First-principles data

compound, case, theory, remark, XPS chemical shift ΔEb of the Zn 2p level relative to its mean in the defect-free film [eV]
amorphous-phase InGaZnO4, "Zn atom (neighbours O at 1.92, 1.94, 2.02 and 2.03 Å; nearest metal Ga at 3.06 Å; 2.67 Å from the defect) at interstitial H (charge +1; as a hydroxyl; nearest metals Zn at 2.5 Å, Zn at 2.5 Å, In at 2.6 Å, Zn at 2.7 Å and Ga at 3.1 Å)", HSE06 ΔSCF on r²SCAN geometries, "not checked against measurements; a learned potential made the glass; includes a lasting rearrangement of the glass; without the cell's charged background, about 0.2 eV higher per unit of positive charge", -0.46